Simulation summary

An O atom (bonded to 3 Ga; 2.79 Å from the defect) at an O vacancy holding one H (charge -1; as H on metal; the missing O was bonded to 3 Ga; nearest metals Ga at 1.9 Å, Ga at 2.0 Å, Ga at 2.6 Å, Ga at 3.2 Å and Ga at 3.4 Å) in non-crystalline In-Ga oxide of metal composition In:Ga = 1:5 was studied in LAK on r2SCAN geometries (remark: such values missed their lab check; a learned potential made the glass; metals trap two of the electrons, and in HSE06 such forms are almost never as stable as charge +1), where its ¹⁷O quadrupolar coupling constant C_Q equals 4.93 MHz.

An S atom (bonded to H and C, and to Ti of the surface) of intact adsorbed BuSH on bare C54-phase TiSi2(001) (coverage 0.64 × 10¹⁴ cm⁻²) was studied in PBEsol ΔSCF on r2SCAN+rVV10 geometries (remark: not checked against measurements; the thin slab distorts; the surface is metastable, as it has a lower form), where its core-level S 2p3/2 binding-energy shift (relative to S bonded to H and C in gaseous BuSH, after adding the adsorbate-free surface's work function) equals -1.34 eV.

An aluminum substitutional on silicon adjacent to a nitrogen substitutional on oxygen (Al(Si)–N(O)) in low quartz (silicon(IV) oxide) (charge +1, spin 1/2, about C1 symmetry, nucleus: O with 2 Si at 1.59 to 1.63 Å, 2.73 Å from the atom with the most spin) was studied in r2SCAN on HSE06 geometries (remark: in a test radical the isotropic part was over 25% off the all-electron value), where its isotropic hyperfine parameter a for ¹⁷O equals -6.43 MHz and its axial component of the ¹⁷O hyperfine tensor, (A∥ − A_iso)/2 equals -4.60 MHz.

a substitutional Mo impurity at a lattice site 2.3 Å beneath the (10-11) surface of Ru was studied in r2SCAN+rVV10 on rescaled rev-vdW-DF2 geometries (remark: the same calculation in rev-vdW-DF2 missed its lab check on pure metals), where its energy to replace one ruthenium atom with molybdenum using the elemental solids as reservoirs equals -0.52 eV and its ΔE_seg (this site minus the equivalent site at 4.4 Å depth) equals -0.26 eV.

Within PBEsol on HSE06 geometries, a ruthenium substitutional on zinc (Ru(Zn)) in zinc monoxide (charge +1, spin 5/2, about C3v symmetry, nucleus: Ru with 4 O at 2.04 to 2.05 Å, part of the defect and with the most spin) is found to have a spin density integrated over the atom's Voronoi cell of 3.506 electrons.

Within r2SCAN, NaCl-type ZnO with 4.17% Li and 4.17% Ga substitution on the cation sublattice (fully relaxed, single Zn44Li2Ga2O48 SQS) (remark: the same calculation in r2SCAN+rVV10 missed its lab check) is found to have a ΔE relative to wurtzite of 185.0 meV per formula unit.

An F atom (bonded to Ga of the surface; F-surface Ga 1.76 Å) of reacted XeF2 (split into Xe (on Zn) and 2 × F (on Ga)) on bare amorphous InGaZnO4 (coverage 0.86 per nm²) was studied in r2SCAN+rVV10 (remark: one small patch, and a learned potential made the glass; other products may be lower), where its height above the topmost non-hydrogen atom of the adsorbate-free surface equals -0.8 Å.

An O atom (bonded to 2 In and 1 Ga; 3.05 Å from the defect) at an O vacancy (charge +2; the missing O was bonded to 2 In and 2 Zn; nearest metals Zn at 2.1 Å, In at 2.4 Å, In at 2.5 Å, Zn at 2.5 Å and In at 3.2 Å) in In-Ga-Zn oxide (amorphous, 3:1:2 metal atomic ratio) was studied in LAK on r2SCAN geometries (remark: such values missed their lab check; a learned potential made the glass), where its ¹⁷O quadrupolar coupling constant C_Q equals 4.11 MHz.

the aqueous half-reaction [Pt(OH)4(H2O)2] + 2 e⁻ ⇌ [Pt(OH)4]²⁻ + 2 H2O was studied in LC-ωPBE-D3(BJ)/SMD//B3LYP-D4 with no outer waters and a literature proton hydration energy (remark: the same calculation in ωB97M-V/SMD missed its lab check; the method's mean absolute error on like measurements is 0.44 V), where its standard electrode potential relative to the standard hydrogen electrode (SHE) equals 0.33 V.

Within r2SCAN+rVV10, H2 adsorbed on β-Si3N4(0001) with 6.0 OH and 6.0 NH per nm², carrying the product of O-H* + MoF6 → O-MoF5* + HF (1.50 nm² of surface per supercell) (remark: not checked against measurements; the slab has a lower form) is found to have an adsorption energy of the intact molecule, negative when bound of -0.06 eV.

Within r2SCAN+rVV10, the reaction Hf-O + HF → Hf-F + H-O of one molecule with one Hf-O bond in amorphous HfO2 (at one 2.08 Å bond picked for a low transition state, with the attacked Hf bonded to 6 O, and the leaving O to 3 Hf at angles of 106° and 147° to the bond) (remark: this method missed its lab check on reaction energies; a learned potential made the glass; other bonds change too; the search is unsure in glasses with a metal; the molecule falls apart with no barrier; the attacked bond doesn't fully break) is found to have a ΔE_rxn (vs. free molecule + empty glass, negative = favourable) of -1.15 eV.

A silver substitutional on carbon (Ag(C)) in 4H-carborundum (at the 2b Wyckoff position with 4 Si nearest neighbours, average distance 1.88 Å) was studied in DD-RSH-CAM (remark: a further charge may be stable), where its upper limit of the stable charge-state range equals 3 e and its q_min (lowest stable charge state) equals -1 e.

the gas-phase reaction CH3CH(CH3)NCHCH3 → CH3CHCH2 + CH3CHNH was studied in r2SCAN-D4//PBE0-D3(BJ) (remark: the same calculation in ωB97M-V missed its lab check on main-group barriers), where its ΔH‡(298 K), single step equals 249.6 kJ/mol.

Within r2SCAN-D4/SMD//B3LYP-D4, the aqueous cleavage of the Ge-Si bond of GeH-Si at a corner of a ten-atom cage cut from silicon and capped with H, as on a (111) face, with Si elsewhere (a cluster model of SiGe) by OH⁻ (3 extra explicit H2O, [etchant] = 1 M, direct route, no adduct) (remark: this method missed its lab check; the change with temperature is unreliable; ωB97M-V's barriers for Ge and SiGe are far above those from measured etch rates) is found to have a log10 k (Eyring, per bond, k in s⁻¹, 80 °C, 1 M etchant) of -7.4.

Within PBEsol, orthorhombic (oIII, Pca2_1) Hf0.75Zr0.25O2 with 1.56% of its oxygen sites left vacant without charge compensation (zero external stress, one Hf24Zr8O63 SQS supercell, one domain, index 1 for the long axis and 3 for the polar axis, pointing along P relative to fluorite) (remark: not checked against measurements) is found to have an elastic constant C11 of 382 GPa, an elastic constant C22 of 385 GPa, an elastic constant C33 of 366 GPa, an elastic constant C23 of 126 GPa, an elastic constant C13 of 116 GPa and an elastic constant C12 of 152 GPa.

Within r2SCAN+rVV10, wurtzite-structure GaN containing 8.33 at.% lithium and 16.7 at.% hafnium relative to total cations (fully relaxed, single Ga36Hf8Li4N48 SQS) (remark: this method missed its lab check) is found to have an ε∞ perpendicular to c of 5.66 and an ε∞,∥ of 5.84.